Computed values

Q: What does r2SCAN give for Mn3PdGe4 (R3)?
A: The density is 7.87 g/cm³, the cohesive energy is 3.78 eV/atom and the states at Fermi level is 0.481 per eV per atom.

Q: What does RPBE give for the (110) surface of Fe2NiSi (F-43m)?
A: The adsorption energy of H by RPBE is -0.56 eV, the adsorption energy of CH3 by RPBE is 0.72 eV and the adsorption energy of H less that of CH3 by RPBE is -1.28 eV.